compound; symmetry; functional; remark; result
orthorhombic LiEuTe; Pnma, orthorhombic; GGA-PBE; -; "maximum magnetic moment on an individual atom 7.11 Bohr magnetons; μ_0M 1.18 T; magnitude of the spin polarization at the Fermi level 98 %; FM stabilisation energy against the most favourable competing order 55 meV per magnetic atom"
tetragonal CaEu4Cl4F6; I4/mmm, tetragonal; r²SCAN; the magnetic order is undecided; "maximum magnetic moment on an individual atom 6.76 Bohr magnetons; μ_0M 1.20 T; FM stabilisation energy against the most favourable competing order 0.0 meV per magnetic atom"
tetragonal AgMnTe2; I-42d, tetragonal; r²SCAN; -; "maximum magnetic moment on an individual atom 4.16 Bohr magnetons; μ_0M 0.38 T; magnitude of the spin polarization at the Fermi level 100 %; FM stabilisation energy against the most favourable competing order 98 meV per magnetic atom"
rhombohedral CuV3S6; R3, rhombohedral; r²SCAN; -; "maximum magnetic moment on an individual atom 1.33 Bohr magnetons; μ_0M 0.26 T; magnitude of the spin polarization at the Fermi level 100 %; FM stabilisation energy against the most favourable competing order 6 meV per magnetic atom"
monoclinic Tb2MgCoO6; P21/c, monoclinic; r²SCAN+U; 4f moments left out; "maximum magnetic moment on an individual atom 0.97 Bohr magnetons; μ_0M 0.00 T; FM stabilisation energy against the most favourable competing order -1 meV per magnetic atom"
rhombohedral MnMo2O7; R-3, rhombohedral; r²SCAN+U; -; "maximum magnetic moment on an individual atom 4.20 Bohr magnetons; μ_0M 0.00 T; FM stabilisation energy against the most favourable competing order -3 meV per magnetic atom"
tetragonal LiMnP; P4/nmm, tetragonal; r²SCAN; -; "maximum magnetic moment on an individual atom 3.55 Bohr magnetons; μ_0M 0.00 T; FM stabilisation energy against the most favourable competing order -433 meV per magnetic atom"
orthorhombic Sc3Fe4AlGe; I212121, orthorhombic; r²SCAN; -; "maximum magnetic moment on an individual atom 2.53 Bohr magnetons; μ_0M 0.59 T; magnitude of the spin polarization at the Fermi level 27 %; FM stabilisation energy against the most favourable competing order 17.4 meV per magnetic atom"
Ca2MnSbO6; P-1; r²SCAN+U; -; "maximum magnetic moment on an individual atom 3.35 Bohr magnetons; μ_0M 0.00 T; FM stabilisation energy against the most favourable competing order -3 meV per magnetic atom"
monoclinic CeMg8Zn; C2/m, monoclinic; r²SCAN; -; "maximum magnetic moment on an individual atom 0.74 Bohr magnetons; μ_0M 0.05 T; magnitude of the spin polarization at the Fermi level 21 %; FM stabilisation energy against the most favourable competing order 9 meV per magnetic atom"
orthorhombic MoBr2F2; Cmce, orthorhombic; r²SCAN+rVV10; -; "maximum magnetic moment on an individual atom 1.13 Bohr magnetons; μ_0M 0.00 T; FM stabilisation energy against the most favourable competing order -21 meV per magnetic atom"
hexagonal CaCo2; P63/mmc, hexagonal; r²SCAN; -; "maximum magnetic moment on an individual atom 1.80 Bohr magnetons; μ_0M 0.69 T; magnitude of the spin polarization at the Fermi level 62 %; FM stabilisation energy against the most favourable competing order 40 meV per magnetic atom"